* NaCl-type ThGe: GGA-PBEsol ΔHf -0.75 eV atom⁻¹
* SnTa3S6 (P63/mcm): r²SCAN ΔHf -1.14 eV atom⁻¹
* La4Mn3O12 (Cmce): r²SCAN ΔHf -2.94 eV atom⁻¹
* BiSc(BO3)2 (R-3): r2SCANh ΔHf -2.64 eV atom⁻¹
* Ba3NiCu2 (Cmcm): r²SCAN ΔHf 0.04 eV atom⁻¹
* CrCo2 (P63/mmc): revTPSS ΔHf 0.11 eV atom⁻¹
* Sr2MgTeO6 (R-3): r²SCAN ΔHf -2.55 eV atom⁻¹
* Be4HgPo4Te (I-4): r²SCAN ΔHf -0.16 eV atom⁻¹